r2SCAN+rVV10 run on KYGeCl6 (P-31c) finished: principal EFG component Vzz at the Ge site = 0.139 ×10²¹ V/m², EFG asymmetry parameter η at the Ge site = 0.00, magnitude of e²qQ/h at the Ge site = 0.657 MHz, highest Ge NQR frequency = 0.109 MHz, principal EFG component Vzz at the Cl site = -5.44 ×10²¹ V/m², EFG asymmetry parameter η at the Cl site = 0.90
r2SCAN meta-GGA run on IrZn (P-6m2, no. 187) finished: imaginary part of the interband dielectric function at 0.5 eV = 13, imaginary part of the interband dielectric function at 0.75 eV = 19, imaginary part of the interband dielectric function at 1 eV = 22, imaginary part of the interband dielectric function at 1.25 eV = 18, imaginary part of the interband dielectric function at 1.5 eV = 17, imaginary part of the interband dielectric function at 2 eV = 15